{"compound": "the gas-phase dissociative ionization e⁻ + N2H2 → NH⁺ + NH + 2 e⁻", "system": "parent molecule: diazene", "method": "CCSD(T)//ωB97X-D3(BJ)", "remark": "a ground state's spin is unsure; spin-contaminated", "thermodynamic threshold (T = 0 K) [eV]": 18.66}
{"compound": "Rh deposition on an Rh(211) substrate by thermal ALD with sequential exposures to Rh(CH2CHCH2)(CO)2 and then NH3", "system": "doses: 10 Pa for 2 s then 100 Pa for 10 s, with 5 s purges", "method": "a mean-field microkinetic model on optB88-vdW//rev-vdW-DF2 (worse than guessing on published processes)", "remark": "this model missed its lab check; every site acts as a step edge in the model; the precursor already loosens a ligand as it lands; the model has no sink for the precursor's carbon, so any that stays limits growth; self-limited growth, with solid C favoured", "net Rh gain per ALD cycle at a substrate temperature of 100 °C [atoms/nm²]": 0.21, "net Rh gain per ALD cycle at a substrate temperature of 200 °C [atoms/nm²]": 0.30, "net Rh gain per ALD cycle at a substrate temperature of 300 °C [atoms/nm²]": 11}
{"compound": "α-cristobalite SiO2(101) with 4.9 single silanols per nm²", "system": "surface O atom (bonded to H and Si, and to Hf of the adsorbate; level with the adsorbate-free surface's top heavy atom) beside the adsorbed product of the step O-Hf(NEtMe)3* + H → O-Hf(NEtMe)2(NMeCHMe)* + H2 (earlier: Hf(NEtMe)4 binds at O-H and loses NEtMe as HNEtMe), coverage 0.61 per nm²", "method": "r2SCAN+rVV10", "remark": "the product may have lower forms", "oxygen–hydrogen bond length [Å]": 0.97, "oxygen–silicon bond length [Å]": 1.65, "O(surface)-Hf(adsorbate) bond distance [Å]": 2.53}
{"compound": "N_O in low-density a-InGaZnO4 (5.53 g/cm³)", "system": "original O coordination: 1 Zn at 1.82 Å, 1 Ga at 1.90 Å, 2 In at 2.21 and 2.49 Å, electron chemical potential at the CBM, referred to half a molecule each of N2 and O2", "method": "DD-PBE0", "remark": "a learned potential made the glass; not checked against measurements, and a related check on crystals missed; a single hole may be bound too weakly; one site in one model", "formation energy in charge state 0 [eV]": 4.71}
{"compound": "Si(100) 2×1 with both atoms of every dimer bearing one H", "system": "etch step (*Si)SiI3 + I(g) → *Si• + SiI4(g) (I• breaking the last Si-Si back bond; once the site has reacted with 2 HI), periodic surface cell, 1.18 nm² in area", "method": "r2SCAN+rVV10", "remark": "not checked against measurements; other bonds change too; without the halogen atom's spin-orbit coupling", "E_ads before reaction (negative = bound) [eV]": -0.60, "reaction energy from the separated reactants to the separated products [eV]": -1.03}
{"compound": "MoO2I2 adsorbed on Mo(321)", "method": "optB88-vdW//rev-vdW-DF2", "remark": "the same calculation in rev-vdW-DF2 missed its lab check on binding energies", "G_ads (harmonic), 10 Pa, 200 °C [eV]": -5.46, "G_ads (harmonic), 10 Pa, 300 °C [eV]": -5.17, "G_ads (harmonic), 10 Pa, 400 °C [eV]": -4.89}
{"compound": "monoclinic hafnium(IV) oxide", "space_group": "P2_1/c", "system": "Fe substitutional on Hf, charge -2, spin 2, about C1 symmetry, nucleus: O with 3 Hf at 2.08 to 2.19 Å and 1 Fe at 2.31 Å, 2.31 Å from the atom with the most spin", "method": "r2SCAN on HSE06 geometries", "CQ(¹⁷O) [MHz]": 0.47, "atomic spin population (Voronoi partitioning) [electrons]": 0.032}
{"compound": "amorphous Ga-Zn-O with Ga:Zn = 1:1", "system": "Ga atom (neighbours O at 1.83, 1.86 and 1.97 Å; nearest metal Zn at 2.68 Å; 1.58 Å from the defect) with the most spin in its sphere at an O vacancy (charge +1; the missing O was bonded to 1 Ga and 2 Zn; nearest metals Ga at 1.6 Å, Zn at 1.8 Å, Zn at 2.3 Å, Ga at 3.1 Å and Ga at 3.5 Å)", "method": "HSE06 on r2SCAN geometries", "remark": "a learned potential made the glass; this form is never the stable one in HSE06", "s-orbital spin population in the atom's PAW sphere [electrons]": 0.112, "p spin population ρp inside the atom's PAW sphere [electrons]": 0.124, "d spin density integrated over the atom's PAW sphere [electrons]": 0.008}